DFT results

formula; space group; method; remark; formation enthalpy [eV atom⁻¹]; expt.
Al5P3As2; R3m; DFT (LDA); -; -0.58; -
Sc3HfGa2C2; P3m1; mBEEF; -; -0.67; -
LiInMn2Sn2; Imma; DFT-HSE06; -; -0.10; -
YSc4GaN6; P-3m1; DFT-r2SCAN; -; -1.80; -
La2ScZrP4; P2/m; DFT-HSE06; doubtful: it includes the strain energy of another functional's geometry; -1.68; -
Ti2VMoC4; R3m; SevenNet-l3i5 (machine-learned potential); -; -0.57; -
W2Nb2GeSi7; P4mm; r²SCAN+SOC; -; -0.31; -
SrMgZn2Ge2; P-3m1; DFT-HSE06; doubtful: it includes the strain energy of another functional's geometry; -0.35; -
Hg2CdSeTe2; Cm; r²SCAN+rVV10; -; -0.30; -
Ga4P2BiSb; P-4m2; r²SCAN+rVV10; doubtful: it includes the strain energy of another functional's geometry; -0.19; -
SrCdZnSi2; I-4m2; OFR2; -; -0.27; -
GeSb4Se7; P-3m1; TPSS; doubtful: it includes the strain energy of another functional's geometry; -0.28; -
RbAcS2; P63/mmc; DFT-HSE06; -; -2.07; -
Si2TiS3Se3; P3m1; DFT (LDA); doubtful: it includes the strain energy of another functional's geometry; -0.79; -
Cu3Y3SeS5; P31m; DFT-PBEsol; -; -1.12; -
TaMoIr2; Cmmm; RPA@r²SCAN; doubtful: it includes the strain energy of another functional's geometry; -0.50; -
Sr4AsSbBr2; P2/m; optB88-vdW; -; -1.86; -
BaLi2AgZn; I4mm; AM05; -; -0.09; -
HfZr3STe7; P3m1; DFT (LDA); -; -0.97; -
SnHgS2; P3m1; RPA@r²SCAN; doubtful: it includes the strain energy of another functional's geometry; -0.42; -
Ge7Si3; R3m; DFT-PBEsol; -; 0.01; -
KBiS2; R3m; DFT-PBEsol; -; -0.82; -
K2HfRuO6; Fm-3m; TPSS; doubtful: the cells may be in different spin or electronic states, so their differences needn't come from the stated change; -1.95; -
In2Ga4PBi5; P3m1; DFT-PBEsol; -; 0.05; -
HgSe; P42/mnm; DFT-PBEsol; -; -0.16; HgSe (F-43m): formation enthalpy = -10.4 kcal/mol, or -0.225 eV/atom (298 K)
VFe2; I4/mmm; RPA@PBEsol; doubtful: it includes the strain energy of another functional's geometry; -0.15; -
ZrRhAu2; P4/mmm; DFT-r2SCAN; -; -0.48; -
PdPt3Ag2Ga2; I4mm; AM05; doubtful: it includes the strain energy of another functional's geometry; -0.41; -
Mo2CrMn3; R-3m; vdW-DF-cx; -; -0.05; -
MnHfO3; R-3; DFT-PBEsol; -; -2.57; -
NbTa2Ru3; Cmmm; DFT (LDA); doubtful: it includes the strain energy of another functional's geometry; -0.15; -
CuSiAsS; R3m; TPSS; doubtful: it includes the strain energy of another functional's geometry; -0.22; -